Simulation summary

Calculations on N substituting for O at a c-type threading screw dislocation (TSD) in hexagonal ZnO (P6₃mc) (pure screw, b = [0001] along its own line, minimum-energy core found, single defect in a cell 10.4 Å long along the line) with r²SCAN (remark: this method missed its lab check in Si) yield a dislocation binding energy with the Fermi level at the middle of the band gap, positive if attractive, defect charge 0 in the bulk and +2 at the dislocation core of 0.99 eV, a dislocation binding energy of the defect with charge +1, positive if attractive of 1.74 eV, a dislocation binding energy of the defect with charge 0, positive if attractive of 0.75 eV and a dislocation binding energy of the defect with charge -1, positive if attractive of 0.57 eV.
Calculations on an O atom (bonded to 2 In and 1 Ga; 3.12 Å from the defect) at an O vacancy (charge 0; the missing O was bonded to 2 In, 1 Ga and 1 Zn; nearest metals Zn at 1.8 Å, In at 1.9 Å, In at 2.7 Å, Ga at 3.3 Å and Ga at 3.5 Å) in amorphous InGaZnO4 (cooled at 270 K/ps) with r²SCAN (remark: such values missed their lab check; a learned potential made the glass; includes a lasting rearrangement of the glass) yield a ¹⁷O NMR quadrupolar coupling parameter C_Q of 6.19 MHz and a quadrupolar asymmetry parameter η_Q of 0.24.
With harmonic transition-state theory on optB88-vdW//rev-vdW-DF2, we obtain for Ni(tmeda)Cl₂* + AlI₃* → Ni(tmeda)Cl* + AlClI₃* on the Al/Ni-terminated NiAl(110) surface (tmeda: tetramethylethylenediamine) (remark: the same calculation in rev-vdW-DF2 missed its lab check on barriers; an adsorbate has partly split; the saddle is mainly another motion than the bond's breaking; further bonds break past the saddle) a log10 of the backward rate constant in site⁻¹ s⁻¹ at 300 °C and unit coverages of 2.5.
Calculations on β-Ga2O3 (C2/m) with Al on 4.17% of the Ga sites (1.6×10²¹ cm⁻³) (periodic array of neutral dopants, site beside 6 O, at the undoped r2SCAN lattice, site symmetry m, no spin-orbit coupling) with TASK on r²SCAN geometries (remark: not checked against measurements; another form is close in energy, and other methods may prefer it) yield a calculated gap between occupied and unoccupied bands of the doped supercell at the sampled k-points of 4.085 eV.
Calculations on a Zn atom (bonded to 3 O; 3.97 Å from the defect) at an O vacancy (charge 0; the missing O was bonded to 1 Ga and 3 Zn; nearest metals Ga at 1.6 Å, Zn at 1.8 Å, Zn at 2.5 Å, Zn at 2.7 Å and Ga at 3.6 Å) in amorphous Ga-Zn oxide (Ga:Zn = 1:1) with HSE06 on r²SCAN geometries (remark: such values missed their lab check; a learned potential made the glass) yield a C_Q(⁶⁷Zn) of 56.1 MHz.
Calculations on dissociative electron attachment to gas-phase HfH₃(SH) yielding H⁻ and HfH₂(SH) with CCSD(T)//ωB97X-D3(BJ) (remark: not checked against measurements) yield a thermochemical threshold at 0 K of 2.63 eV.
Calculations on the gas-phase dissociative ionization e⁻ + Sr(OH)2 → Sr(OH)⁺ + OH + 2 e⁻ with CCSD(T)//ωB97X-D3(BJ) (remark: not checked against measurements) yield a thermochemical threshold at 0 K of 9.58 eV.
With r²SCAN, we obtain for magnesium and hafnium co-doped AlN, hexagonal BN-like polymorph with planarity enforced, 8.33% and 8.33% of cation sites respectively (0 GPa, Al₄₀Mg₄Hf₄N₄₈ quasirandom supercell, single configuration) (remark: not checked against measurements) an a lattice parameter of 3.350 Å and a c-axis lattice parameter of 4.230 Å.